DFT results

When the band of the Ge-H stretch of GeH bonded to three Ge (2 modes per cell) at the reacting site after the step SiH2Cl2(g) → SiHCl2* + H* (at two bonded surface atoms (bare Ge and bare Ge)) on H-terminated Ge(110) (apart from the reaction site) (in-plane cell area of 1.4 nm²) is calculated with rev-vdW-DF2 (remark: not checked against measurements; the product may have lower forms), the IR intensity per cell with the field normal to the surface is 18 km/mol.
We ran GGA-PBEsol on the band of the rock of NH2 bonded to Hf and Si (mixed with the twist of NH2 bonded to Hf and Si; one mode per cell) at the reacting site before the step N-HfCl3* + NH3 → N-HfCl2(NH2)* + HCl (earlier: HfCl4 binds at N-H and loses Cl as HCl) on β-Si3N4(0001) covered with NH2 (6.0 nm⁻²) and NH (6.0 nm⁻²) (in-plane cell area of 1.5 nm²) (remark: not checked against measurements; less sure, as it couples to atoms that were held) and found that its IR intensity per cell with the field normal to the surface is 15 km/mol.
When the band of the bend of OH bonded to Si (the 3rd highest in wavenumber of 3 such; 3 modes per cell) at the reacting site after the step O-H* + Si(nPr)(OMe)3 → O-Si(nPr)(OMe)2* + MeOH on α-cristobalite SiO2(101) slab bearing 4.9 single silanols (≡Si-OH) per square nanometer of surface (in-plane cell area of 1.6 nm²) is calculated with rev-vdW-DF2 (remark: not checked against measurements; the product may have lower forms), the IR intensity per cell with the field normal to the surface is 170 km/mol.
When the band of the rock of SiH3 bonded to Ge (4 modes per cell) at the reacting site after the step Si2H6(g) → SiH3* + SiH3* (at two bonded surface atoms (bare Ge and bare Ge)) on H-terminated Si(110) (apart from the reaction site) (in-plane cell area of 1.3 nm²) is calculated with GGA-PBEsol (remark: not checked against measurements; the product may have lower forms), the IR intensity per cell with the field normal to the surface is 1.9 km/mol.
We ran GGA-PBEsol on the band of the antisymmetric N-H stretch of weakly hydrogen-bonded NH2 bonded to Al (3 modes per cell) at the reacting site after the step N-H* + HfCl4 → N-HfCl3* + HCl on NH2/H-terminated AlN(10-10) (one NH2 on each surface Al, one H on each surface N) (in-plane cell area of 0.9 nm²) (remark: not checked against measurements; the product may have lower forms; rough, from few k-points) and found that its in-plane IR intensity per cell (x + y) is 290 km/mol.
We ran GGA-PBEsol on the band of the Si-H stretch of SiH bonded to three C (the lower in wavenumber of 2 such; 2 modes per cell) at the reacting site after the step Si-H* + HfCl4 → Si-HfCl3* + HCl on 4H-SiC(0001), with one H on each top Si atom (1.0 nm² cell) (remark: not checked against measurements; the product may have lower forms) and found that its IR intensity per cell with the field normal to the surface is 110 km/mol.
When the band of the bend of OH bonded to two Al (mixed with the bend of CH bonded to two C and Hf; the 2nd highest in wavenumber of 4 such; 2 modes per cell) at the reacting site after the step O-H* + Hf(MeCp)2Me(OMe) → O-Hf(MeCp)2(OMe)* + CH4 on hydroxyl-covered (0001) face of alpha-Al2O3 with 15.3 bridged OH groups/nm² (in-plane cell area of 1.4 nm²) is calculated with r2SCAN+rVV10 (remark: not checked against measurements; the product may have lower forms), the IR intensity per cell with the field normal to the surface is 59 km/mol.
We ran GGA-PBEsol on the band of the bend of OH bonded to three Zn (mixed with the bend of OH bonded to Mo and Zn; the lower in wavenumber of 2 such; one mode per cell) at the reacting site after the step O-H* + MoO2Cl2 → O-MoO2Cl* + HCl on OH-terminated wurtzite ZnO(0001) (5.6 bridging OH nm⁻²) (in-plane cell area of 1.1 nm²) (remark: not checked against measurements; the slab has an unscreened polarization field; the product may have lower forms; rough, from few k-points) and found that its in-plane IR intensity per cell (x + y) is 30 km/mol.
When the band of the symmetric C-H stretch of CH3 bonded to C (one mode per cell) at the reacting site after the step EtSH → SEt* + H* (EtSH dissociates at a bond to H) on pristine Co(0001) slab (in-plane cell area of 0.8 nm²) is calculated with r2SCAN+rVV10 (remark: not checked against measurements; the product may have lower forms), the IR intensity per cell with the field normal to the surface is 0.8 km/mol.
When the band of the C-O stretch of CO bonded to Mo (the lower in wavenumber of 2 such; 2 modes per cell) at the reacting site after the step Mo(CO)6 → Mo(CO)5* + CO on hydroxylated (-111) surface of monoclinic HfO2 with 2.3 terminal OH/nm² and 2.3 bridging OH/nm² (in-plane cell area of 1.3 nm²) is calculated with GGA-PBEsol (remark: not checked against measurements; the product may have lower forms; rough, from few k-points), the in-plane IR intensity per cell (x + y) is 1100 km/mol.
When the band of the bend of OH bonded to three In (the higher in wavenumber of 2 such; one mode per cell) at the reacting site after the step O-H* + MoO2Cl2 → O-MoO2Cl* + HCl on hydroxylated bixbyite In2O3(111) slab carrying 3.4 bridge-bonded OH per nm² (in-plane cell area of 1.8 nm²) is calculated with rev-vdW-DF2 (remark: not checked against measurements; the product may have lower forms), the IR intensity per cell with the field normal to the surface is 0.0 km/mol.
When the band of the wag of NH2 bonded to two Mo (one mode per cell) at the reacting site after the step NH3 → NH2* + H* (NH3 dissociates at a bond to H) on pristine Mo(110) slab (in-plane cell area of 1.1 nm²) is calculated with GGA-PBEsol (remark: not checked against measurements; the product may have lower forms), the IR intensity per cell with the field normal to the surface is 0.0 km/mol.